First-principles data

* alpha-Al2O3 in R-3c, Fe on Al's site, charge +1, spin 1, about C1 symmetry, nucleus: O with 3 Al at 1.89 to 2.01 Å and 1 Fe at 1.91 Å, 1.91 Å from the atom with the most spin: DD-PBE0 on HSE06 geometries isotropic ¹⁷O hyperfine coupling a 0.01 MHz, axial ¹⁷O hyperfine coupling b (A∥ = a + 2b) 3.82 MHz, quadrupole coupling eQVzz/h of ¹⁷O -4.36 MHz, net spin on the atom (in its Voronoi cell) -0.022 electrons
* monoclinic HfO2 in P21/c, Si on Hf's site next to a vacancy of O, charge +1, spin 1/2, on the O site with 3 Hf at a mean 2.08 Å, about C1 symmetry, nucleus: O with 1 Si at 1.72 Å and 3 Hf at 2.23 to 2.58 Å, 3.86 Å from the atom with the most spin: r2SCAN on HSE06 geometries (remark: this charge is never the stable one; in a test radical the isotropic part was over 25% off the all-electron value) isotropic ¹⁷O hyperfine coupling a -23.2 MHz, axial ¹⁷O hyperfine coupling b (A∥ = a + 2b) -4.65 MHz
* sinoite (disilicon dinitride oxide), Cu_Si, charge -2, spin 1/2, about C1 symmetry, nucleus: O with 1 Si at 1.57 Å and 1 Cu at 1.85 Å, 1.85 Å from the atom with the most spin: r2SCAN on HSE06 geometries (remark: in a test radical the isotropic part was over 25% off the all-electron value) isotropic ¹⁷O hyperfine coupling a -36.6 MHz, axial ¹⁷O hyperfine coupling b (A∥ = a + 2b) -12.3 MHz
* quartz (silicon dioxide) in P3_221, H_i-O_i associate, charge 0, spin 1/2, about C1 symmetry, nucleus: O with 1 H at 0.98 Å and 1 Si at 1.95 Å, part of the defect and with the most spin: PBEsol on HSE06 geometries isotropic ¹⁷O hyperfine coupling a -26.9 MHz, axial ¹⁷O hyperfine coupling b (A∥ = a + 2b) -104 MHz, quadrupole coupling eQVzz/h of ¹⁷O 9.10 MHz, net spin on the atom (in its Voronoi cell) 0.600 electrons
* zircon (ZrSiO4), Vac_Si, charge -3, spin 1/2, about Cs symmetry, nucleus: O with 1 Si at 1.62 Å and 2 Zr at 2.27 to 2.28 Å, 2.23 Å from the atom with the most spin: DD-PBE0 on HSE06 geometries (remark: this charge is never the stable one) isotropic ¹⁷O hyperfine coupling a -76.2 MHz, axial ¹⁷O hyperfine coupling b (A∥ = a + 2b) -13.0 MHz, quadrupole coupling eQVzz/h of ¹⁷O -3.79 MHz, net spin on the atom (in its Voronoi cell) 0.078 electrons
* bixbyite indium sesquioxide, Li_In, charge -1, spin 1/2, on the In site with 6 O at a mean 2.19 Å, about C1 symmetry, nucleus: O with 4 In at 2.16 to 2.28 Å, 2.64 Å from the atom with the most spin: DD-PBE0 on HSE06 geometries (remark: this charge is never the stable one) isotropic ¹⁷O hyperfine coupling a -13.0 MHz, axial ¹⁷O hyperfine coupling b (A∥ = a + 2b) -14.8 MHz, quadrupole coupling eQVzz/h of ¹⁷O -1.14 MHz, net spin on the atom (in its Voronoi cell) 0.082 electrons
* rutile SnO2 in P42/mnm, N on O's site, charge +3, spin 1, about C1 symmetry, nucleus: O with 3 Sn at 2.05 to 2.09 Å, 2.55 Å from the atom with the most spin: r2SCAN on HSE06 geometries (remark: this charge is never the stable one; in a test radical the isotropic part was over 25% off the all-electron value) isotropic ¹⁷O hyperfine coupling a -9.44 MHz, axial ¹⁷O hyperfine coupling b (A∥ = a + 2b) -5.47 MHz
* beta-gallia in C2/m, Al_Ga-O_i associate, charge -1, spin 1/2, on the Ga site with 6 O at a mean 2.00 Å, about C1 symmetry, nucleus: O with 3 Ga at 1.87 to 1.93 Å and 1 O at 2.13 Å, 2.13 Å from the atom with the most spin: PBEsol on HSE06 geometries (remark: this charge is never the stable one) isotropic ¹⁷O hyperfine coupling a -40.1 MHz, axial ¹⁷O hyperfine coupling b (A∥ = a + 2b) -32.8 MHz, quadrupole coupling eQVzz/h of ¹⁷O 2.40 MHz, net spin on the atom (in its Voronoi cell) 0.193 electrons
* InGaZnO4 (IGZO) in P2/m, F_i, Ga and Zn ordered in rows, charge 0, spin 1/2, about Cs symmetry, nucleus: O with 1 Ga at 1.90 Å and 2 Zn at 1.99 Å, 2.22 Å from the atom with the most spin: PBEsol on HSE06 geometries isotropic ¹⁷O hyperfine coupling a -42.6 MHz, axial ¹⁷O hyperfine coupling b (A∥ = a + 2b) -61.9 MHz, quadrupole coupling eQVzz/h of ¹⁷O -4.58 MHz, net spin on the atom (in its Voronoi cell) 0.386 electrons
* HfZrO4 in Pc, F on O's site next to a vacancy of O, polar orthorhombic phase, Hf and Zr in alternate (001) planes, charge 0, spin 1/2, on the O site with 2 Hf and 1 Zr at a mean 2.11 Å and the O site with 2 Hf and 2 Zr at a mean 2.19 Å, about C1 symmetry, nucleus: O with 2 Hf at 2.03 to 2.17 Å and 1 Zr at 2.09 Å, 3.58 Å from the atom with the most spin: r2SCAN on HSE06 geometries (remark: in a test radical the isotropic part was over 25% off the all-electron value) isotropic ¹⁷O hyperfine coupling a -19.0 MHz, axial ¹⁷O hyperfine coupling b (A∥ = a + 2b) -3.71 MHz
* alpha-quartz germanium oxide in P3_121, Vac_O-Vac_O associate, charge -1, spin 1/2, about C2 symmetry, nucleus: O with 2 Ge at 1.72 to 1.81 Å, 4.15 Å from the atom with the most spin, mean of 2 alike: DD-PBE0 on HSE06 geometries isotropic ¹⁷O hyperfine coupling a -37.1 MHz, axial ¹⁷O hyperfine coupling b (A∥ = a + 2b) -8.54 MHz, quadrupole coupling eQVzz/h of ¹⁷O -7.09 MHz, net spin on the atom (in its Voronoi cell) 0.051 electrons
* wurtzite zinc(II) oxide, N_O-Vac_Zn associate, charge +1, spin 1, about C1 symmetry, nucleus: O with 4 Zn at 1.93 to 2.00 Å, 3.18 Å from the atom with the most spin: HSE06 isotropic ¹⁷O hyperfine coupling a -3.88 MHz, axial ¹⁷O hyperfine coupling b (A∥ = a + 2b) -1.45 MHz, quadrupole coupling eQVzz/h of ¹⁷O -0.61 MHz, field-gradient asymmetry η 0.33, net spin on the atom (in its Voronoi cell) 0.015 electrons, net s spin on the atom (in its PAW sphere) 0.001 electrons
* A-type lanthanum(III) oxide, Vac_O, charge +1, spin 1/2, on the O site with 6 La at a mean 2.73 Å, about D3d symmetry, nucleus: O with 4 La at 2.30 to 2.45 Å, 2.3 Å from the atom with the most spin, mean of 6 alike: r2SCAN on HSE06 geometries (remark: in a test radical the isotropic part was over 25% off the all-electron value) isotropic ¹⁷O hyperfine coupling a -4.61 MHz, axial ¹⁷O hyperfine coupling b (A∥ = a + 2b) -0.68 MHz
* anatase (titania), Fe_Ti, charge +2, spin 2, about Cs symmetry, nucleus: O with 1 Fe at 1.78 Å and 2 Ti at 2.03 to 2.06 Å, 1.78 Å from the atom with the most spin: PBEsol on HSE06 geometries (remark: a lower, rearranged state exists) isotropic ¹⁷O hyperfine coupling a -1.62 MHz, axial ¹⁷O hyperfine coupling b (A∥ = a + 2b) 4.69 MHz, quadrupole coupling eQVzz/h of ¹⁷O -4.79 MHz, net spin on the atom (in its Voronoi cell) 0.153 electrons
* monoclinic ZrO2 in P21/c, interstitial H next to interstitial H, charge -1, spin 1/2, about C1 symmetry, nucleus: O with 4 Zr at 2.15 to 2.28 Å, 2.16 Å from the atom with the most spin: DD-PBE0 on HSE06 geometries (remark: this charge is never the stable one) isotropic ¹⁷O hyperfine coupling a 1.00 MHz, axial ¹⁷O hyperfine coupling b (A∥ = a + 2b) -6.24 MHz, quadrupole coupling eQVzz/h of ¹⁷O 0.36 MHz, net spin on the atom (in its Voronoi cell) 0.070 electrons
* zircon-type hafnium orthosilicate, Vac_O-Vac_O associate, charge +1, spin 1/2, about C2v symmetry, nucleus: O with 1 Si at 1.63 Å and 2 Hf at 2.03 to 2.28 Å, 5.48 Å from the atom with the most spin, mean of 2 alike: DD-PBE0 on HSE06 geometries isotropic ¹⁷O hyperfine coupling a -6.26 MHz, axial ¹⁷O hyperfine coupling b (A∥ = a + 2b) -0.49 MHz, quadrupole coupling eQVzz/h of ¹⁷O -3.11 MHz, net spin on the atom (in its Voronoi cell) 0.003 electrons